Formula; Symmetry; System; Method; Remark; Result
B3 magnesium selenide; -; erbium substitutional on magnesium, 1 in every 27 substituted; DFT (PBEsol); doubtful; "cell spin magnetic moment 2.25 μ_B; maximum spin magnetic moment on a single atom 2.255 μ_B"
monoclinic CaNi2In2 (001); C2/m, no. 12; 9.7 Å thin film; r²SCAN+rVV10; -; specific surface energy 1.3 J/m^2
rhombohedral ReAgF6; R-3, no. 148; technetium substitutional on rhenium, 1 in every 4 substituted; DFT (r2SCAN); -; "lattice parameter a 5.218 angstrom; lattice constant c 15.37 angstrom; ⟨d⟩ from the doped site to its 6 NNs 1.931 angstrom; volumetric strain based on volume per atom -0.066 %"
cubic Be4CoAl; F-43m, no. 216; palladium substitutional on cobalt, 1 in every 8 substituted; DFT (r2SCAN); -; "lattice parameter a 5.969 angstrom; ⟨d⟩ from the doped site to its 16 NNs 2.544 angstrom; volumetric strain based on volume per atom 1.674 %"
rhombohedral IrCo2NiGa4 (11-20); R-3m, no. 166; 6.2 Å thin film; HISS; doubtful; WF 4.7 eV
GdB2; P6/mmm; (11-20) surface, 8.2 Å film; PBEsol+U; -; "DOS near EF (about ±0.2 eV) 0.422 states/eV per atom; spin polarization ratio near the Fermi energy -20.35 %; maximum spin magnetic moment on a single atom 6.948 μ_B"
hexagonal Sc6PtTe2; P-62m, no. 189; -; mTASK; -; DOS near EF (about ±0.2 eV) 0.901 states/eV per atom
monoclinic Zr2TiPt2Ni; P21/m, no. 11; -; DFT (PBEsol); -; V/N 17 Å^3/atom